Calculated properties

The removal of one surface atom as AlF3(g) on F-substituted hydroxylated α-Al2O3(0001), initially 15.3 bridging OH per nm², with 5.1 per nm² of them replaced by F (A = 1.37 nm² per surface cell) was studied in rev-vdW-DF2//r2SCAN+rVV10 (remark: not checked against measurements; an upper bound), where its minimum removal energy over the sites sampled, any ligands coming from the surface equals 4.61 eV.
The removal of one surface atom as SiF3(g) on Si(111)-H surface (one H on each top Si atom) at an adsorbed HF coverage of 5.2 per nm² (A = 1.15 nm² per surface cell) was studied in RPBE//r2SCAN+rVV10 (remark: not checked against measurements; a rebuilt layer, which a real surface needn't reach; an upper bound), where its minimum removal energy over the sites sampled, any ligands coming from the surface equals 2.89 eV.
The removal of one surface atom as Ni(g) on Ni(100) at zero adsorbate coverage (A = 0.96 nm² per surface cell) was studied in RPBE//r2SCAN+rVV10 (remark: not checked against measurements; an upper bound), where its minimum removal energy over the sites sampled, any ligands coming from the surface equals 4.53 eV.
The removal of one surface atom as GeI(g) on Si0.5Ge0.5(100)-(2×1) with one H on each dimer atom, after exchanging 3.3 H per nm² for I (A = 1.23 nm² per surface cell) was studied in RPBE//r2SCAN+rVV10 (remark: not checked against measurements; an upper bound; one random arrangement of the alloy), where its minimum removal energy over the sites sampled, any ligands coming from the surface equals 3.96 eV.
The removal of one surface atom as Cu(g) on Cl/Cu(100) with 15.8 Cl atoms nm⁻² adsorbed on the originally clean surface (A = 1.01 nm² per surface cell) was studied in rev-vdW-DF2//r2SCAN+rVV10 (remark: not checked against measurements; a rebuilt layer, which a real surface needn't reach; an upper bound), where its minimum removal energy over the sites sampled, any ligands coming from the surface equals 3.53 eV.
Within RPBE//r2SCAN+rVV10, the removal of one surface atom as Ru(g) on Ru(0001), with a quarter layer of O in hcp hollows (2×2), after adsorbing 4.0 Cl per nm² (1.01 nm² cell) (remark: not checked against measurements; a rebuilt layer, which a real surface needn't reach; an upper bound) is found to have a minimum removal energy over the sites sampled, any ligands coming from the surface of 6.71 eV.
Within r2SCAN+rVV10, the removal of one surface atom as ZnF2(g) on reconstructed, F-bearing fluorinated wurtzite ZnO(10-10) surface with 0.7 HF/nm² adsorbed (A = 1.34 nm² per surface cell) (remark: not checked against measurements; a rebuilt layer, which a real surface needn't reach; an upper bound) is found to have a minimum removal energy over the sites sampled, any ligands coming from the surface of 3.48 eV.
The removal of one surface atom as TiO2(g) on initially bare TiN(100), after replacing 8.4 N per nm² by O (0.71 nm² cell) was studied in RPBE//r2SCAN+rVV10 (remark: not checked against measurements; an upper bound; r2SCAN+rVV10's magnetism here may be an artefact), where its minimum removal energy over the sites sampled, any ligands coming from the surface equals 7.61 eV.
The removal of one surface atom as CH2(g) on diamond(100) slab with H surface coverage of 19.8 atoms per square nanometre, built from the bare (2×1) surface with symmetric dimers (A = 1.01 nm² per surface cell) was studied in rev-vdW-DF2//r2SCAN+rVV10 (remark: not checked against measurements; a rebuilt layer, which a real surface needn't reach; an upper bound; r2SCAN+rVV10's magnetism here may be an artefact), where its minimum removal energy over the sites sampled, any ligands coming from the surface equals 5.98 eV.
The removal of one surface atom as GeCl4(g) on clean p(2×2)-reconstructed Ge(100) surface with asymmetric (buckled) dimers after uptake of 6.3 Cl atoms/nm² (A = 1.28 nm² per surface cell) was studied in RPBE//r2SCAN+rVV10 (remark: not checked against measurements; an upper bound), where its minimum removal energy over the sites sampled, any ligands coming from the surface equals 2.58 eV.
Within r2SCAN+rVV10, the removal of one surface atom as HfBr4(g) on Br-substituted a-HfO2 (initially bare, 2.5 O nm⁻² replaced, 2 Br for each) (A = 1.20 nm² per surface cell) (remark: not checked against measurements; a rebuilt layer, which a real surface needn't reach; an upper bound; one patch of a glass that a learned potential made) is found to have a minimum removal energy over the sites sampled, any ligands coming from the surface of 6.32 eV.
The removal of one surface atom as NH3(g) on rearranged NH2- and NH-terminated amorphous Si3N4 surface at an adsorbed HF coverage of 0.9 nm⁻² (A = 1.16 nm² per surface cell) was studied in RPBE//r2SCAN+rVV10 (remark: not checked against measurements; a rebuilt layer, which a real surface needn't reach; an upper bound; one patch of a glass that a learned potential made), where its minimum removal energy over the sites sampled, any ligands coming from the surface equals 2.50 eV.
Within HSE06//r2SCAN+rVV10, the removal of one surface atom as H2O(g) on rearranged form of amorphous SiO2 with F, after adsorbing 1.4 HF per nm² (1.45 nm² cell) (remark: not checked against measurements; a rebuilt layer, which a real surface needn't reach; an upper bound; one patch of a glass that a learned potential made) is found to have a minimum removal energy over the sites sampled, any ligands coming from the surface of 5.88 eV.
The removal of one surface atom as GaF3(g) on rearranged form of fluorinated β-Ga2O3(010), with terminal F and bridging F, after adsorbing 4.4 HF per nm² (1.37 nm² cell) was studied in rev-vdW-DF2//r2SCAN+rVV10 (remark: not checked against measurements; a rebuilt layer, which a real surface needn't reach; an upper bound), where its minimum removal energy over the sites sampled, any ligands coming from the surface equals 2.35 eV.
Within r2SCAN+rVV10, the removal of one surface atom as SiF(g) on OH/4H-SiC(0001) (one adsorbate on each top Si) after OH → F substitution at 1.0 nm⁻² (A = 0.98 nm² per surface cell) (remark: not checked against measurements; an upper bound; on the hexagonally stacked one of this polytype's two terraces; the starting surface has a lower form) is found to have a minimum removal energy over the sites sampled, any ligands coming from the surface of 9.75 eV.
Within HSE06//r2SCAN+rVV10, the removal of one surface atom as SO2(g) on MoS2 monolayer with O on 8.6 S sites per nm² (A = 1.40 nm² per surface cell) (remark: not checked against measurements; an upper bound) is found to have a minimum removal energy over the sites sampled, any ligands coming from the surface of 8.17 eV.
Within HSE06//r2SCAN+rVV10, the removal of one surface atom as H2O(g) on hydroxylated rutile SnO2(110), with 4.7 terminal OH and 4.7 bridging OH per nm², after adsorbing 6.2 HCl per nm² (A = 1.29 nm² per surface cell) (remark: not checked against measurements; an upper bound; sensitive to the slab's thickness) is found to have a minimum removal energy over the sites sampled, any ligands coming from the surface of 0.93 eV.
Within HSE06//r2SCAN+rVV10, the removal of one surface atom as NH3(g) on AlN(10-10), with one NH2 on each top Al and one H on each top N, after adsorbing 4.3 HF per nm² (0.93 nm² cell) (remark: not checked against measurements; an upper bound) is found to have a minimum removal energy over the sites sampled, any ligands coming from the surface of 0.35 eV.
The removal of one surface atom as H2O(g) on surface formed by adsorbing 8.7 HF per nm² on hydroxylated MgO(111) with 13.1 bridging OH groups per nm² (A = 0.92 nm² per surface cell) was studied in rev-vdW-DF2//r2SCAN+rVV10 (remark: not checked against measurements; a rebuilt layer, which a real surface needn't reach; an upper bound), where its minimum removal energy over the sites sampled, any ligands coming from the surface equals 0.99 eV.
Within r2SCAN+rVV10, the removal of one surface atom as AlI3(g) on I/Al(110) with 13.3 I atoms nm⁻² adsorbed on the originally clean surface (A = 0.90 nm² per surface cell) (remark: not checked against measurements; a rebuilt layer, which a real surface needn't reach; an upper bound) is found to have a minimum removal energy over the sites sampled, any ligands coming from the surface of -0.19 eV.
The removal of one surface atom as ZnCl2(g) on InGaZnO4 (amorphous, OH-terminated, rearranged) with Cl substituted for OH at an areal density of 3.4 nm⁻² (A = 1.16 nm² per surface cell) was studied in r2SCAN+rVV10 (remark: not checked against measurements; a rebuilt layer, which a real surface needn't reach; an upper bound; one patch of a glass that a learned potential made), where its minimum removal energy over the sites sampled, any ligands coming from the surface equals 4.11 eV.
Within rev-vdW-DF2//r2SCAN+rVV10, the removal of one surface atom as PtCl2(g) on Cl/Pt(111) with 3.7 Cl atoms nm⁻² adsorbed on the originally clean surface (A = 0.80 nm² per surface cell) (remark: not checked against measurements; an upper bound) is found to have a minimum removal energy over the sites sampled, any ligands coming from the surface of 4.73 eV.
Within rev-vdW-DF2//r2SCAN+rVV10, the removal of one surface atom as Pd(g) on Cl/Pd(110) with 9.3 Cl atoms nm⁻² adsorbed on the originally clean surface (A = 0.86 nm² per surface cell) (remark: not checked against measurements; a rebuilt layer, which a real surface needn't reach; an upper bound; its electronic state is in doubt; r2SCAN+rVV10's magnetism here may be an artefact) is found to have a minimum removal energy over the sites sampled, any ligands coming from the surface of 4.27 eV.
Within RPBE//r2SCAN+rVV10, the removal of one surface atom as RhO2(g) on O/Rh(100) with 13.9 O atoms nm⁻² adsorbed on the originally clean surface (A = 1.15 nm² per surface cell) (remark: not checked against measurements; a rebuilt layer, which a real surface needn't reach; an upper bound; r2SCAN+rVV10's magnetism here may be an artefact) is found to have a minimum removal energy over the sites sampled, any ligands coming from the surface of 2.70 eV.
Within r2SCAN+rVV10, the removal of one surface atom as ZrCl4(g) on initially bare monoclinic ZrO2(-111), after adsorbing 10.5 HCl per nm² (1.33 nm² cell) (remark: not checked against measurements; a rebuilt layer, which a real surface needn't reach; an upper bound) is found to have a minimum removal energy over the sites sampled, any ligands coming from the surface of 2.67 eV.
The removal of one surface atom as H2O(g) on (111)-oriented bixbyite-phase Y2O3 with HCl adsorbed on its previously bare surface at an areal density of 1.5 nm⁻² (A = 1.94 nm² per surface cell) was studied in RPBE//r2SCAN+rVV10 (remark: not checked against measurements; an upper bound), where its minimum removal energy over the sites sampled, any ligands coming from the surface equals 2.69 eV.
The removal of one surface atom as MoF6(g) on initially bare Mo(110), after adsorbing 28.6 F per nm² (0.84 nm² cell) was studied in RPBE//r2SCAN+rVV10 (remark: not checked against measurements; a rebuilt layer, which a real surface needn't reach; an upper bound), where its minimum removal energy over the sites sampled, any ligands coming from the surface equals 0.17 eV.
The removal of one surface atom as Ni(g) on initially clean NiAl(110) after adsorption of 8.7 Cl atoms per nm² (A = 0.92 nm² per surface cell) was studied in r2SCAN+rVV10 (remark: not checked against measurements; an upper bound), where its minimum removal energy over the sites sampled, any ligands coming from the surface equals 5.23 eV.
The removal of one surface atom as TiCl3(g) on rearranged form of bare C54-TiSi2(001), after adsorbing 11.5 Cl per nm² (1.57 nm² cell) was studied in r2SCAN+rVV10 (remark: not checked against measurements; a rebuilt layer, which a real surface needn't reach; an upper bound), where its minimum removal energy over the sites sampled, any ligands coming from the surface equals 2.04 eV.